Nb2Se (space group P4/nmm) was studied in r²SCAN+rVV10, where its mean Nb Bader volume equals 16.6 Å3 and its mean Se Bader volume equals 23.9 Å3.
Within r²SCAN+rVV10, CsPtO2 (space group Cmcm, No. 63) is found to have a mean Cs Bader volume of 36.5 Å3, a mean Pt Bader volume of 24.0 Å3 and a mean O Bader volume of 15.0 Å3.
ScPSe (space group P4/nmm, No. 129) was studied in r2SCAN, where its mean Sc Bader volume equals 10.3 Å3, its mean P Bader volume equals 18.9 Å3 and its mean Se Bader volume equals 25.6 Å3.
Sr3CdIrO6 (space group R-3c, No. 167) was studied in r2SCAN, where its mean Sr Bader volume equals 16.2 Å3, its mean Cd Bader volume equals 16.0 Å3, its mean Ir Bader volume equals 11.7 Å3 and its mean O Bader volume equals 13.4 Å3.
Li2CeThTe4 (space group P2/m, No. 10) was studied in r²SCAN+rVV10, where its mean Li Bader volume equals 4.3 Å3, its mean Ce Bader volume equals 22.9 Å3, its mean Th Bader volume equals 25.0 Å3 and its mean Te Bader volume equals 45.7 Å3.
Cs2Y2US6 (space group C2/m, No. 12) was studied in r²SCAN+rVV10, where its mean Cs Bader volume equals 37.4 Å3, its mean Y Bader volume equals 14.6 Å3, its mean U Bader volume equals 19.7 Å3 and its mean S Bader volume equals 33.6 Å3.
Within r2SCAN, HfNiCu (space group Cmmm, No. 65) is found to have a mean Hf Bader volume of 13.3 Å3, a mean Ni Bader volume of 15.0 Å3 and a mean Cu Bader volume of 14.8 Å3.
Li2CuH3 (space group C2/c, No. 15) was studied in r2SCAN, where its mean Li Bader volume equals 3.6 Å3, its mean Cu Bader volume equals 16.4 Å3 and its mean H Bader volume equals 9.6 Å3.
Within r2SCAN, thiospinel FeIn2S4 is found to have a mean Fe Bader volume of 14.2 Å3, a mean In Bader volume of 14.8 Å3 and a mean S Bader volume of 26.7 Å3.
Within r2SCAN, NiRhPt6 (space group P4/mmm, No. 123) is found to have a mean Ni Bader volume of 10.0 Å3, a mean Rh Bader volume of 13.3 Å3 and a mean Pt Bader volume of 15.7 Å3.
C8H6N2S3 (space group P21/c) was studied in r²SCAN+rVV10, where its mean C Bader volume equals 9.8 Å3, its mean H Bader volume equals 4.7 Å3, its mean N Bader volume equals 15.2 Å3 and its mean S Bader volume equals 28.0 Å3.
C14H10FNO2 (space group P21) was studied in r²SCAN+rVV10, where its mean C Bader volume equals 9.9 Å3, its mean H Bader volume equals 6.2 Å3, its mean O Bader volume equals 14.8 Å3, its mean N Bader volume equals 9.8 Å3 and its mean F Bader volume equals 15.9 Å3.
Within r²SCAN+rVV10, GeO (space group Pmn21, No. 31) is found to have a mean Ge Bader volume of 17.4 Å3 and a mean O Bader volume of 13.2 Å3.
BiF3 (space group Cmcm, No. 63) was studied in r2SCAN, where its mean Bi Bader volume equals 15.8 Å3 and its mean F Bader volume equals 12.9 Å3.
CsRu(SO4)2 (space group C2/m, No. 12) was studied in r2SCAN, where its mean Cs Bader volume equals 36.0 Å3, its mean Ru Bader volume equals 12.0 Å3, its mean S Bader volume equals 3.6 Å3 and its mean O Bader volume equals 15.0 Å3.
Fe2Ni6Ir (space group C2/m, No. 12) was studied in r2SCAN, where its mean Fe Bader volume equals 10.1 Å3, its mean Ni Bader volume equals 10.9 Å3 and its mean Ir Bader volume equals 16.6 Å3.
PtP4F12 (space group I-43m, No. 217) was studied in r²SCAN+rVV10, where its mean Pt Bader volume equals 27.7 Å3, its mean P Bader volume equals 8.8 Å3 and its mean F Bader volume equals 16.0 Å3.
Tl2CeCu2Se4 (space group C2/m, No. 12) was studied in r²SCAN+rVV10, where its mean Tl Bader volume equals 29.9 Å3, its mean Ce Bader volume equals 19.1 Å3, its mean Cu Bader volume equals 13.8 Å3 and its mean Se Bader volume equals 29.0 Å3.
Within r2SCAN, modderite (CoAs) is found to have a mean Co Bader volume of 10.5 Å3 and a mean As Bader volume of 15.9 Å3.
Ag4ZnIn (space group P4/mmm) was studied in r2SCAN, where its mean Ag Bader volume equals 18.2 Å3, its mean Zn Bader volume equals 13.2 Å3 and its mean In Bader volume equals 19.6 Å3.
Within r2SCAN, Sc3SbO7 (space group C2221, No. 20) is found to have a mean Sc Bader volume of 8.7 Å3, a mean Sb Bader volume of 8.6 Å3 and a mean O Bader volume of 13.1 Å3.
Within r²SCAN+rVV10, BaPbSn2Se4 (space group P2/m, No. 10) is found to have a mean Ba Bader volume of 26.6 Å3, a mean Pb Bader volume of 27.3 Å3, a mean Sn Bader volume of 24.5 Å3 and a mean Se Bader volume of 33.8 Å3.
Within r2SCAN, LiPdAl2 (space group Fm-3m) is found to have a mean Li Bader volume of 3.1 Å3, a mean Pd Bader volume of 32.5 Å3 and a mean Al Bader volume of 10.0 Å3.
Within r2SCAN, Sr3Pt3Sn (space group Cmcm, No. 63) is found to have a mean Sr Bader volume of 19.9 Å3, a mean Pt Bader volume of 31.1 Å3 and a mean Sn Bader volume of 28.5 Å3.